First-principles data

Zr<sub>2</sub>PbSi<sub>3</sub> [C2/m]
functional: PET-OMat-S (machine-learned potential)
remark: without LO-TO splitting
highest zone-center phonon: 375 cm-1

ZrFe<sub>6</sub>Ga<sub>6</sub> [Immm]
functional: DFT (PBE)
largest spin moment on one atom: 1.930 μB

Ba2HfO6Ru [P4/mmm], +0.8% equibiaxial strain in (001)
functional: r2SCAN meta-GGA
remark: not the ground state
density of states within about 0.2 eV of the Fermi level: 0.224 states/eV per atom
spin polarisation near the Fermi level: -81.82 %
largest spin moment on one atom: 1.577 μB
energy relative to the unstrained cell: 1.313 meV/atom
mean in-plane stress, positive in tension: 2.235 GPa

Fe<sub>2</sub>Co<sub>2</sub>Pt [R3m]
functional: MACE-MPA-0 (machine-learned potential)
volume: 12.7 Å³/atom